molybdenum (Mo) (space group Im-3m, #229), free-standing wire, 2.11 nm across and running along [111],, periodic cell containing 61 atoms / RPBE on rescaled r2SCAN geometries (remark: this method missed its lab check on elements' work functions) / workfunction ϕ: 4.26 eV
amorphous indium gallium oxide with an atomic In:Ga ratio of 1:2, In atom (bonded to 5 O at 2.09 to 2.18 Å), no defects, quench #1 / LAK on r2SCAN geometries (remark: such values missed their lab check, which had only other elements; a learned potential made the glass) / ¹¹⁵In NQCC (C_Q): 208 MHz
diamond cubic Si (space group Fd-3m), Ag on Si's site, charge 0, spin 1/2, about Cs symmetry, nucleus: Si with 3 Si at 2.33 to 2.35 Å and 1 Ag at 2.47 Å, with the most spin, mean of 2 alike / r2SCAN on HSE06 geometries (remark: not the lowest state that a search found; not HSE06's ground state; may be spin-contaminated; sensitive to the k-mesh) / site spin magnetisation (Voronoi-cell integration): 0.236 electrons
the gas-phase dissociative electron attachment e⁻ + Si(SH)4 → Si(SH)3 + SH⁻ / B2GP-PLYP-D3(BJ)//ωB97X-D3(BJ) (remark: not checked against measurements) / thermodynamic threshold energy at 0 K: 1.45 eV
gas-phase reaction SbH2(iBu) → SbH2 + iBu / a collision-limit estimate on ωB97M-V//PBE0-D3(BJ) (remark: not checked against measurements) / maximum possible log10 k∞ at 200 °C, k∞ in s⁻¹: -6.1 / maximum possible log10 k∞ at 300 °C, k∞ in s⁻¹: -1.7 / maximum possible log10 k∞ at 400 °C, k∞ in s⁻¹: 1.3
the gas-phase reaction InMe2(NHiPr) → InMe2 + NHiPr / PBE0-D3(BJ) (remark: not checked against measurements) / bond dissociation enthalpy (BDE) at 298 K: 279.8 kJ/mol / ΔrS(298 K, 1 bar): 190 J/(mol K)
gaseous HfEt(NMe2)⁻, doublet, anion of: (dimethylamido)(ethyl)hafnium / ωB97X-D3(BJ) (remark: more diffuse functions might bind the anion more) / r(Hf-C) (center to ligand): 2.237 angstrom / Hf–N interatomic distance: 2.068 angstrom / angle C-Hf-N: 130 °
bare TiN(100), C atom (in C5H2F5O2; bonded to 3 F and C) of reacted hexafluoroacetylacetone (enol) (split into C5H2F5O2 (on Ti) and F (on Ti)), coverage 0.86 per nm² / RPBE ΔSCF on r2SCAN+rVV10 geometries (remark: not checked against measurements; other products may be lower) / core-level C 1s binding-energy shift (relative to C bonded to 3 F and C in gaseous Hhfac, 1.32, 1.34, 1.35 and 1.54 Å from its heavy neighbours, after adding the adsorbate-free surface's work function): -3.83 eV